low-density a-InGaZnO$_4$ (ρ = 4.75 g/cm³), Ga atom (neighbours O at 1.81, 1.81 and 1.89 Å; nearest metal Ga at 2.94 Å; 1.81 Å from the defect) with the most spin in its sphere at an O vacancy (charge +1; the missing O was bonded to 1 In and 2 Ga; nearest metals In at 1.8 Å, Ga at 1.8 Å, Ga at 2.8 Å, Ga at 3.2 Å and Zn at 3.6 Å) | LAK on r2SCAN geometries (remark: not checked against measurements; a learned potential made the glass; the isotropic part lacks core polarization; this form is never the stable one in HSE06) | a$_{iso}$ for ⁶⁹Ga: 1242 MHz | ⁶⁹Ga hyperfine tensor principal component with the smallest absolute value: 1177 MHz | principal value of A(⁶⁹Ga) with the second-largest magnitude: 1180 MHz | gallium-69 principal hyperfine parameter A of largest magnitude: 1369 MHz
wurtzite-type AlN with lutetium substituted on 41.7% of the cation sites, zero pressure, one Al$_{28}$Lu$_{20}$N$_{48}$ SQS | r2SCAN+rVV10 (remark: this method missed its lab check) | piezoelectric coupling coefficient k$_t$^2: 19.5 %
α-cristobalite SiO$_2$(101) with a single-silanol density of 4.9 nm⁻², band of the antisymmetric deformation of CH3 bonded to C (mixed with the antisymmetric deformation of CH3 bonded to O; 2 modes per cell) at the reacting site after the step O-H* + Si(nPr)(OMe)3 → O-Si(nPr)(OMe)2* + MeOH, supercell cross-section 1.6 nm² | rev-vdW-DF2 (remark: not checked against measurements; the product may have lower forms) | I$_{IR}$ per cell (E ⊥ surface): 11 km/mol
Cu(NH$_2$OH)(H$_2$O)$_5$²⁺ (aq), octahedral, doublet, ligand bound by 1 amine N, protonated at O on N; ligand, in any protonation state: hydroxylamine | B3LYP-D4/C-PCM with no outer waters | d(Cu–N_amine): 2.009 Å | shortest Cu–O$_w$ bond distance: 2.014 Å | longest Cu–water bond distance: 2.367 Å
Co substituting for Ru at the Σ3 (112)[1-10] symmetric tilt grain boundary in CsCl-type RuAl, areal solute density 2.29 atoms/nm² | LDA (remark: the functionals differ on the solute's moment) | Co dopant magnetic moment: 0.74 Bohr magnetons
aqueous [CrF3(OH)2(H2O)]²⁻, octahedral, quartet | ωB97M-V/SMD//B3LYP-D4 with no outer waters | highest occupied orbital eigenvalue ε$_H$: -8.685 eV | E$_{LUMO}$ (possibly a diffuse state): 0.860 eV | implicit solvation energy: -986.8 kJ/mol | dipole moment in the center-of-mass frame: 9.59 D
4H-CSi, vacancy–F defect pair (VC–FC), 4H polytype, charge +3, C1 symmetry, atom: the defect's F, with 2 Si as neighbours | PBEsol at r2SCAN's lattice | Einstein wavenumber ν̃_E in the stiffest direction with the remaining atoms held fixed: 281 1/cm
freestanding HfO$_2$ membrane with (100) faces and 6 cation layers, derived from the polar oIII polymorph (Pca2_1), polar axis [001], replacements of 3 O by 2 N, 1 per side per 25 Å² cell | r2SCAN+rVV10 (remark: not checked against measurements) | average bond distance in metal layer 1 counting inward from the surface (mean of top and bottom): 2.055 Å | average bond distance in metal layer 2 counting inward from the surface (mean of top and bottom): 2.115 Å | average bond distance in metal layer 3 counting inward from the surface (mean of top and bottom): 2.131 Å
amorphous Si3N4 with 4.3 NH2 and 4.3 NH per nm², reaction [C4H7O2]* + Mo(CO)6 → [C4H7O2]Mo(CO)5* + CO at a full inhibitor layer of butanoic acid (bound by nPrCOOH + NH2* → C4H7O2* + NH3; 4.3 per nm²), less one molecule per cell,, 1.16 nm² cell, gas at 10 Pa | transition-state theory on optB88-vdW//r2SCAN+rVV10 (remark: not checked against measurements; its edge-sharing tetrahedra may be unusually reactive; one patch of a glass that a learned potential made; the slab has a lower form; with estimated vibrations) | Arrhenius E$_a$ of the reaction from the adsorbed state at 250 °C: 1.31 eV | common logarithm of the forward reaction rate coefficient (per second, from the adsorbed state) at 250 °C: -0.3 | log10 of the back-reaction rate constant in s⁻¹ at 250 °C: 8.9 | log10 of the reactive sticking probability at 250 °C: -10.0
isolated Al⁰–Ge⁰ atom pair, zero of energy at infinitely separated atoms, lowest electronic state obtained | scalar-relativistic LDA (remark: not checked against measurements) | pair interaction energy at an interatomic distance of 0.2 Å: 7939.4 eV | pair interaction energy at an interatomic distance of 0.25 Å: 4982.8 eV | pair interaction energy at an interatomic distance of 0.3 Å: 3256.6 eV | pair interaction energy at an interatomic distance of 0.35 Å: 2199.9 eV | pair interaction energy at an interatomic distance of 0.4 Å: 1533.8 eV | pair interaction energy at an interatomic distance of 0.45 Å: 1105.6 eV
hexagonal La$_2$O$_3$, vacancy–vacancy defect pair (VO–VO), charge +1, spin 1/2, on the O site with 6 La at a mean 2.73 Å and the O site with 4 La at a mean 2.39 Å, about Cs symmetry, nucleus: La with 6 O at 2.35 to 2.62 Å, 4.02 Å from the atom with the most spin | DD-PBE0 on HSE06 geometries (remark: hardly checked against measurements for such a metal; the orbital term is left out, and may be large; the isotropic part lacks core polarization) | ¹³⁹La isotropic hyperfine coupling constant: 152 MHz | anisotropic HF constant b of ¹³⁹La (defined by A∥ = a + 2b): 7.88 MHz
a single Mo adatom on Cu(111) with Ti in a quarter of its top layer | transition-state theory on PBEsol with r2SCAN+rVV10's prefactor (remark: not checked against measurements; the added element's arrangement is assumed) | single-path hopping rate in the most favorable direction at 25 °C: 9.7e+06 s⁻¹ | single-path hopping rate in the most favorable direction at 100 °C: 1.4e+08 s⁻¹ | single-path hopping rate in the most favorable direction at 250 °C: 2.9e+09 s⁻¹ | single-path hopping rate in the most favorable direction at 400 °C: 1.6e+10 s⁻¹